Simulation summary

HSE06-D3(BJ)//r2SCAN+rVV10 gives the reaction Ge-O-H* + AlMe3 → Ge-O-AlMe2* + CH4 (next cycle's ligand exchange; following O-H* + GeCl4 → O-GeCl3* + HCl and then O-GeCl3* + H2O → O-GeCl2(OH)* + HCl and then O-GeCl2(OH)* + H2O → O-GeCl(OH)2* + HCl and then O-GeCl(OH)2* + H2O → O-Ge(OH)3* + HCl; the grafted Ge is bonded to one O of the surface) on OH-terminated α-cristobalite SiO2(101) with 4.9 OH nm⁻² as single silanols (cell area 1.63 nm²) (remark: r2SCAN+rVV10 missed its lab check on barriers) an activation energy Ea measured from the adsorbed state of 0.53 eV, a transition state energy ETS referenced to the non-interacting reactants of -0.65 eV and an activation barrier for the reverse reaction, starting from the adsorbed products of 1.60 eV.
RPBE//r2SCAN+rVV10 predicts that the reaction CH3* + H* → CH4(g) (recombinative desorption) at facing atoms of two dimer rows (Ge-CH3 and Ge-H) on Ge(001)-(2×1):H surface, apart from the reacting sites (2.56 nm² supercell) (remark: r2SCAN+rVV10 missed its lab check on barriers) has an activation barrier of 2.15 eV and an Ea,rev (from adsorbed products) of 1.19 eV.